Calculated properties

Q: What does PBEsol ΔSCF on HSE06 geometries give for a Hf atom (bonded to 5 O at 1.99 to 2.12 Å; 2.4 Å from the defect's centre; 0.4 Å into the amorphous HfO2 from the interface) at an O vacancy (charge 0; 1.9 Å into the amorphous Al2O3 from the interface) in a stack of non-crystalline HfO<sub>2</sub> layer over a non-crystalline Al<sub>2</sub>O<sub>3</sub> underlayer (remark: atoms' shifts narrowly missed their lab check; one small model of the interface; the frozen core made Hf's shifts 21% too large in test molecules)?
A: The core-level Hf 4f binding-energy shift (relative to the mean line inside the amorphous HfO2 without the defect) is -0.20 eV, the initial-state part of the Hf 4f shift (relative to the mean line inside the amorphous HfO2 without the defect) is -0.17 eV and the final-state (screening) part of the Hf 4f shift (relative to the mean line inside the amorphous HfO2 without the defect) is -0.03 eV.

Q: What does LAK on r2SCAN geometries give for an H atom (of a hydroxyl; nearest O at 0.972 and 2.28 Å; its O has Zn at 2.01 Å (which has 4 O), In at 2.26 Å (6 O), In at 2.29 Å (3 O)) at interstitial H (charge -1; as a hydroxyl; nearest metals Zn at 2.4 Å, Ga at 2.6 Å, In at 2.6 Å, In at 2.7 Å and Ga at 2.9 Å) in amorphous InGaZnO4 of low density (5.24 g/cm³) (remark: such values missed their lab check, which had only other elements; a learned potential made the glass; metals trap two of the electrons, and in HSE06 such forms are almost never as stable as charge +1)?
A: The quadrupole coupling C_Q of ²H is 0.281 MHz and the field-gradient asymmetry η is 0.04.

Task: estimate the rev-vdW-DF2 result for the reaction MoH2(Cp)* → MoH2* + (Cp)* on Mo(110) (remark: this method missed its lab check).
Answer: activation barrier from the adsorbed reactant 0.39 eV

Q: What does HSE06 on r2SCAN geometries give for an O atom (bonded to 1 In, 1 Ga and 2 Zn; 3.24 Å from the defect) at an O vacancy (charge 0; the missing O was bonded to 1 In, 1 Ga and 1 Zn; nearest metals In at 1.4 Å, Zn at 1.9 Å, Zn at 2.7 Å, Ga at 3.1 Å and In at 3.4 Å) in amorphous In-Ga-Zn oxide (In:Ga:Zn = 4:2:3) (remark: such values missed their lab check; a learned potential made the glass)?
A: The quadrupole coupling C_Q of ¹⁷O is 1.23 MHz.

Task: estimate the r2SCAN+rVV10 result for COS adsorbed on amorphous HfO2 with 6.7 OH per nm² (coverage 0.84 per nm², intact) (remark: one small patch, and a learned potential made the glass).
Answer: shortest nonbonded distance from adsorbate S to surface Hf 3.51 Å, largest change in S-C bond length on adsorption 0.004 Å and largest change in C-O bond length on adsorption 0.000 Å

Q: What does rev-vdW-DF2 give for H<sub>2</sub>* on Ir(211) (remark: some starts fell apart, so it may be short-lived)?
A: The zero-point energy change on adsorption is 0.03 eV, the net Bader charge on the adsorbate is -0.01 e, the work function change on adsorption (one adsorbate per 1.09 nm²) is -0.02 eV and the highest harmonic wavenumber of the adsorbate is 4258 cm-1.

Task: estimate the DD-r2SCAN result for a nearest-neighbor F<sub>O</sub>–Cu<sub>Zn</sub> pair in ZnO (global-minimum configuration found for each charge state) (remark: not checked against measurements).
Answer: lowest principal value of the elastic dipole (positive if it expands the crystal) (charge 0) 3.6 eV, middle principal value of the elastic dipole (positive if it expands the crystal) (charge 0) 5.8 eV and highest principal value of the elastic dipole (positive if it expands the crystal) (charge 0) 6.1 eV

Task: estimate the r2SCAN ΔSCF on r2SCAN+rVV10 geometries result for a C atom (in C5H3F6O2; bonded to 2 C and O) of reacted hexafluoroacetylacetone (enol) (turned into C5H3F6O2 (with H from the slab, on Si)) on Si(111) surface with each outermost Si atom capped by one H atom (θ = 0.87 nm⁻²) (remark: its lab check passed, but had no case like this; other products may be lower).
Answer: core-level C 1s binding energy (from the vacuum level of the adsorbate-free surface, calibrated to one measured line) 291.64 eV

Task: estimate the r2SCAN meta-GGA result for substitutional Ni solute on the Ru site at a coherent (10-12) twin boundary in Ru (P6<sub>3</sub>/mmc).
Answer: Bader charge of Ni (on the tighter site in the fault plane) -0.02 e, distance from Ni to its nearest atom (on the tighter site in the fault plane) 2.501 Å, Bader charge of Ni (far from the fault) 0.02 e, distance from Ni to its nearest atom (far from the fault) 2.628 Å and relaxation volume (far from the fault) -2.4 Å³

Q: What does ωB97M-V//r2SCAN+rVV10 give for the reaction [C4H9O3P]H* + Hf(OtBu)4 → [C4H9O3P]Hf(OtBu)3* + tBuOH (Hf(OtBu)4 = tetrakis(tert-butoxo)hafnium) at a full inhibitor layer of butylphosphonic acid (bound by BuPO3H2 + OH* → PC4H10O3* + H2O; 3.4 per nm²) on a-SiO<sub>2</sub> with a surface OH coverage of 4.1 per nm² (surface cell area 1.45 nm²) (remark: not checked against measurements; a chelated product may be lower; one patch of a glass that a learned potential made; the slab has a lower form)?
A: The reaction energy (from the separated reactants to the adsorbed products) is -1.30 eV and the reaction energy (from the separated reactants to the separated products) is -1.43 eV.

Task: estimate the r2SCAN+rVV10 result for one Rh atom on free-standing monolayer 1T-ZrS2 with two S vacancies, one in each face and as close as they can be (at the transition state for passing through).
Answer: deformation energy of the sheet 1.07 eV

Q: What does scalar-relativistic ωB97M-V give for a single gas-phase pair of neutral Ar and Ba atoms (lowest-lying state found, measured from the free-atom dissociation limit) (remark: not checked against measurements)?
A: The interaction energy (2 Å apart) is 6.904 eV, the interaction energy (2.2 Å apart) is 3.559 eV, the interaction energy (2.4 Å apart) is 1.821 eV, the interaction energy (2.6 Å apart) is 0.946 eV, the interaction energy (2.8 Å apart) is 0.517 eV and the interaction energy (3 Å apart) is 0.308 eV.

Q: What does r2SCAN meta-GGA give for Si<sub>3</sub>N<sub>4</sub> (P6<sub>3</sub>/m) (β-Si<sub>3</sub>N<sub>4</sub> structure, (01-10)[2-1-10] shear, other stress components relaxed)?
A: The true shear stress (at 1.4% shear strain) is 1.71 GPa, the true shear stress (at 3.5% shear strain) is 4.29 GPa, the true shear stress (at 7% shear strain) is 8.62 GPa, the true shear stress (at 10.5% shear strain) is 12.9 GPa, the true shear stress (at 14% shear strain) is 17.0 GPa and the true shear stress (at 17.5% shear strain) is 20.5 GPa.

Task: estimate the rev-vdW-DF2 result for the band of the C-H stretch of CH3 bonded to N (the 3rd highest in wavenumber of 3 such; one mode per cell) at the reacting site after the step N-H* + Hf(NMe2)4 → N-Hf(NMe2)3* + HNMe2 on AlN(10-10) slab with a single H adsorbed on every top-layer N and a single NH<sub>2</sub> on every top-layer Al (0.9 nm² surface cell) (remark: the product may have lower forms).
Answer: harmonic wavenumber 2807 cm-1

Q: What does ωB97M-V/C-PCM//B3LYP-D4 give for Ge-H bond cleavage in Ge(SiH<sub>3</sub>)<sub>2</sub>F-H (a cluster model of SiGe) by F⁻ in aqueous solution (associative attack at 1 molar etchant, with 3 more water molecules included explicitly) (remark: this method missed its lab check; ωB97M-V's barriers for Ge and SiGe are far above those from measured etch rates)?
A: The Gibbs energy barrier at 25 °C (largest rise from the reactants or any minimum reached first) is 147.2 kJ/mol and the log10 of the Eyring rate per bond in s⁻¹ (25 °C, 1 mol/L of etchant) is -13.0.

Task: estimate the transition-state theory on r2SCAN+rVV10 result for the reaction [C6H5N]H* + MoO2Cl2 → [C6H5N]MoO2Cl* + HCl at a full inhibitor layer of aniline (bound by aniline + OH* → C6H6N* + H2O; 4.5 per nm²), less one molecule per cell, on a-Al<sub>2</sub>O<sub>3</sub> with a surface OH coverage of 7.2 per nm² (supercell area 1.11 nm², p<sub>gas</sub> = 10 Pa) (remark: not checked against measurements; one patch of a glass that a learned potential made; the slab has a lower form; with estimated vibrations).
Answer: log10 of the net rate per site in s⁻¹, ignoring competing reactions (250 °C) -1.8, log10 of the net rate per site in s⁻¹, ignoring competing reactions (400 °C) -1.7 and log10 of the net rate per site in s⁻¹, ignoring competing reactions (550 °C) -1.6

Task: estimate the r2SCAN meta-GGA result for substitutional Sc solute on the Zn site at a coherent (111) twin boundary in ZnTe (F-43m) (rotation twin, q = +1) (remark: not checked against measurements).
Answer: segregation energy (on the site nearest the fault plane, negative if bound, from the side of the polar fault on which the guest's energy is lower) -0.026 eV and segregation energy (on the lowest site near the fault, negative if bound, from the side of the polar fault on which the guest's energy is lower) -0.030 eV

Q: What does ωB97M-V//ωB97X-D3(BJ) give for the gas-phase dissociative ionization e⁻ + SiH2(thf) → SiH(thf) + H⁺ + 2 e⁻ (thf: tetrahydrofuran) (remark: not checked against measurements)?
A: The thermochemical threshold energy at 0 K is 16.81 eV.

Q: What does transition-state theory on ωB97M-V//r2SCAN+rVV10 give for the reaction O-H* + HfCl4 → O-HfCl3* + HCl at a full inhibitor layer of trimethoxy(propyl)silane (bound by Si(nPr)(OMe)3 + H* → SiC5H13O2* + CH4O; 2.3 per nm²), less one molecule per cell, on hydroxylated m-ZrO<sub>2</sub>(-111) with 4.5 × 10¹⁴ bridging OH/cm² (supercell area 1.33 nm², p<sub>gas</sub> = 10 Pa) (remark: not checked against measurements; no saddle was found; the products lie above the transition state; with estimated vibrations)?
A: The log10 of the reaction probability per collision (250 °C) is 0.0.

Task: estimate the r2SCAN ΔSCF on HSE06 geometries result for an O atom (bonded to 3 Al at 1.75 to 1.89 Å; 5.3 Å from the defect's centre; 3.4 Å into the amorphous Al2O3 from the interface at the Ga face (0001) of Al0.25Ga0.75N) at an O vacancy (charge +1; spin moment 1 μB; 4.8 Å into the amorphous Al2O3 from the interface at the Ga face (0001) of Al0.25Ga0.75N) in a stack of Al2O3 on Al0.25Ga0.75N(0001) (remark: atoms' shifts narrowly missed their lab check; one small model of the interface; the glass has partly ordered; the mean of any spin-split line; atoms move off their sites).
Answer: core-level O 1s binding-energy shift (relative to the same atom without the defect) 0.59 eV

Q: What does r2SCAN meta-GGA give for S substituting for Al at the Σ5 (310)[001] symmetric tilt grain boundary in RuAl with the CsCl structure (substitutional at the most compressed Al site, one solute per 0.84 nm²) (remark: not checked against measurements)?
A: The segregation energy from a substitutional site in bulk RuAl (negative if bound) is -0.57 eV.

Q: What does HSE06 hybrid DFT give for interstitial-type H defect near the boundary of non-crystalline Al<sub>2</sub>O<sub>3</sub> on non-crystalline InGaZn<sub>4</sub>O<sub>7</sub> (1.5 Å from interface 2 in a-Al<sub>2</sub>O<sub>3</sub>, bonded to 1 O for q = +1 and to 2 Al for q = -1) (remark: one site in one model; its depth differs with its charge)?
A: The net spin moment (charge state +1) is 0.00 μB, the length of the H atom's shortest bond, to O (charge state +1) is 0.964 Å and the intrinsic atomic orbital (IAO) charge of the H atom (charge state +1) is 0.40 e.

Task: estimate the a collision-limit estimate on PBE0-D3(BJ) result for the gas-phase reaction SeBr2 → SeBr + Br (remark: not checked against measurements).
Answer: log10 of an upper bound on the high-pressure rate constant in s⁻¹ (200 °C) -6.3, log10 of an upper bound on the high-pressure rate constant in s⁻¹ (300 °C) -2.5 and log10 of an upper bound on the high-pressure rate constant in s⁻¹ (400 °C) 0.2